Simulation summary

formula; symmetry; case; method; remark; result
InGaZnO₄ (amorphous, quench rate = 270 K/ps); -; "O atom (neighbours Zn at 1.98 Å (which has 5 O), In at 2.05 Å (4 O), In at 2.13 Å (5 O); 2.74 Å from the defect) at interstitial H (charge -1; as H on metal; nearest metals Zn at 1.7 Å, In at 1.9 Å, Ga at 2.9 Å, In at 3.1 Å and Ga at 3.5 Å)"; r²SCAN ΔSCF; "not checked against measurements; a learned potential made the glass; usually not the lowest form at this charge; includes a lasting rearrangement of the glass; without the cell's charged background, about 0.2 eV higher per unit of positive charge"; O 1s XPS binding energy shift vs. the mean over O atoms in the defect-free film -1.06 eV
a-In–Ga–Zn–O with cation ratio In:Ga:Zn = 2:1:1; -; random atom, defect-free; HSE06 ΔSCF on r²SCAN geometries; "not checked against measurements; a learned potential made the glass"; "O 1s BE shift vs. the defect-free film's O mean (average of 56 sites) -0.03 eV; O 1s chemical shift with respect to the average O 1s binding energy in the defect-free film, lowest of 56 sites -0.75 eV; shift in O 1s core-electron binding energy (ΔCEBE) from the O average of the film without defects, maximum of 56 sites 0.58 eV; 1σ of the O 1s CLS (N = 56 sites) 0.34 eV; relative O 1s binding energy (O mean in the defect-free film set to zero), mean across the 7 sites with 2 In + 1 Ga coordination -0.18 eV; average O 1s binding energy shift of the 8 O atoms coordinated by 2 In, 1 Ga and 1 Zn, with respect to the O average in the defect-free film 0.06 eV"
amorphous In-Ga-Zn oxide (In:Ga:Zn = 2:1:2); -; "O atom (neighbours Ga at 1.87 Å (which has 4 O), Ga at 1.88 Å (4 O), Zn at 2.16 Å (5 O); 1.51 Å from the defect) at an O vacancy (charge +2; the missing O was bonded to 2 In, 1 Ga and 1 Zn; nearest metals Zn at 1.9 Å, Ga at 2.0 Å, In at 2.4 Å, In at 2.6 Å and Ga at 3.3 Å)"; HSE06 ΔSCF on r²SCAN geometries; "not checked against measurements; a learned potential made the glass; without the cell's charged background, about 0.2 eV higher per unit of positive charge"; O 1s XPS binding energy shift vs. the mean over O atoms in the defect-free film 0.70 eV
bare Mo(110) slab; -; "O atom (bonded to C; one of 3 alike) of intact adsorbed Mo(CO)6, coverage 0.89 per nm²"; PBEsol ΔSCF on r²SCAN+rVV10 geometries; "not checked against measurements; partly dissociated, with a bond stretched by over 18%; a charge-transfer final state, so the main line may lie higher"; O 1s XPS chemical shift (work function of the adsorbate-free surface added) from O bound to C in gas-phase molybdenum hexacarbonyl -2.42 eV
cassiterite (stannic oxide); -; vanadium-on-Sn substitution, charge +1, atom: O with 1 V at 1.88 Å and 2 Sn at 2.14 to 2.15 Å, 1.9 Å from the defect; PBEsol ΔSCF on r²SCAN geometries; such values missed their lab check; O 1s binding energy shift with respect to the pristine bulk 0.21 eV
amorphous Al2O3 with 7.2 OH per nm²; -; O atom (bonded to O and Al of the surface) of reacted atomic O (turned into HO2 (with OH from the slab, on Al)), coverage 0.90 per nm²; r²SCAN ΔSCF on r²SCAN+rVV10 geometries; "not checked against measurements; one small patch, and a learned potential made the glass; the surface is metastable, as it has a lower form; other products may be lower; less sure, as electrons probably drifted into a level that the hole pulls down"; "O 1s binding energy shift relative to O bonded to 2 H in gas-phase H₂O -2.57 eV; O 1s core-level shift minus its initial-state part, relative to O bonded to 2 H in gas-phase H₂O -2.56 eV"
m-HfO₂(001)/a-SiO₂ heterostructure; -; "O atom (bonded to 4 Hf at 2.15 to 2.32 Å; 5.4 Å into the monoclinic HfO2 from the interface) in a stack"; HSE06 ΔSCF; "atoms' shifts narrowly missed their lab check; one small model of the interface"; ΔBE of O 1s (reference: mean line inside monoclinic HfO₂) 0.29 eV
clean Si-Co-Si trilayer-terminated CoSi₂(111); -; O atom (bonded to H and C, and to Si of the surface) of intact adsorbed iPrOH, coverage 0.91 per nm²; RPBE ΔSCF on r²SCAN+rVV10 geometries; not checked against measurements; core-level O 1s binding-energy shift (relative to O bonded to H and C in gaseous iPrOH, after adding the adsorbate-free surface's work function) 0.58 eV
ordered Hf₀.₅Zr₀.₅O₂; Pc, #7; missing O atom, polar orthorhombic phase, Hf and Zr in alternate (001) planes, charge +2, on the O site with 2 Hf at 2.04 to 2.14 Å and 1 Zr at 2.17 Å, atom: O with 2 Hf at 2.09 to 2.10 Å and 1 Zr at 2.25 Å, 2.4 Å from the defect; HSE06 ΔSCF on r²SCAN geometries; such values missed their lab check; "O 1s XPS chemical shift vs. the equivalent site in the defect-free crystal 0.59 eV; O 1s core-level shift with respect to the site-averaged pristine bulk value 0.35 eV"
quartz (silicon dioxide); P3₂21, #154; Sn–H defect pair (Sn_Si–Hᵢ), charge -1, atom: O with 1 H at 0.99 Å and 1 Si at 1.58 Å, 1.0 Å from the defect; r²SCAN ΔSCF; such values missed their lab check; "O 1s binding energy shift with respect to the pristine bulk -2.02 eV; initial-state term of ΔEB(O 1s) (defective minus perfect crystal) -2.10 eV; final-state contribution to the O 1s core-level shift relative to the perfect crystal 0.08 eV"
monoclinic hafnium dioxide; -; Ag interstitial, charge +1, atom: O with 3 Hf at 2.12 to 2.19 Å and 1 Ag at 2.13 Å, 2.1 Å from the defect; PBEsol ΔSCF on r²SCAN geometries; such values missed their lab check; "O 1s XPS chemical shift vs. the equivalent site in the defect-free crystal 0.38 eV; O 1s core-level shift with respect to the site-averaged pristine bulk value 0.15 eV"
β-gallia; -; Al–O defect pair (Al_Ga–Oᵢ), charge 0, on the Ga site with 6 O at 1.94 to 2.07 Å and the O site with 3 Ga at 1.84 to 1.94 Å, atom: O with 1 O at 1.46 Å and 1 Ga at 1.92 Å, part of the defect; HSE06 ΔSCF on r²SCAN geometries; such values missed their lab check; O 1s core-level shift with respect to the site-averaged pristine bulk value 1.22 eV
SiO₂/Si(110) interface; -; "O atom (bonded to 2 Si at 1.63 to 1.64 Å with an angle of 121°; 2.8 Å from the defect's centre; 2.1 Å into the amorphous SiO2 from the interface) at an O vacancy (charge 0; 2.5 Å into the amorphous SiO2 from the interface) in a stack"; HSE06 ΔSCF; "atoms' shifts narrowly missed their lab check; one small model of the interface"; O 1s core-level shift (CLS) referenced to the same atom in the defect-free cell -0.38 eV
bare Ru(0001) slab; -; O atom (bonded to N, and to Ru of the surface) of intact adsorbed N2O, coverage 0.99 per nm²; PBEsol ΔSCF on r²SCAN+rVV10 geometries; "not checked against measurements; at best metastable, as a reacted form is lower"; BE(O 1s) + Φ(adsorbate-free surface) − BE(O 1s, O bonded to N in N₂O gas) -6.26 eV
rutile (titania); -; missing Ti atom, charge -4, atom: O with 2 Ti at 1.80 to 1.81 Å, 2.1 Å from the defect; PBEsol ΔSCF on r²SCAN geometries; such values missed their lab check; O 1s binding energy shift with respect to the pristine bulk -0.39 eV
amorphous In-Ga oxide (In:Ga = 1:1); -; O atom (neighbours Ga at 1.88 Å (which has 5 O), In at 2.15 Å (5 O), In at 2.16 Å (5 O), In at 2.33 Å (7 O)), defect-free, quenched sample 1; r²SCAN ΔSCF; "not checked against measurements; a learned potential made the glass"; O 1s XPS binding energy shift vs. the mean over O atoms in the defect-free film -0.11 eV